ZrCp(NMe2)3 adsorbed on amorphous HfO2 with 6.7 F per nm², adsorbed without dissociation, 0.84/nm²
functional: r²SCAN+rVV10
remark: one small patch, and a learned potential made the glass; the surface is metastable, as it has a lower form
deformation energy of the surface: 0.58 eV
deformation energy of the adsorbate: 1.47 eV
interaction energy of the deformed adsorbate and surface: -4.58 eV
nonlocal dispersion term of the adsorption energy: -1.13 eV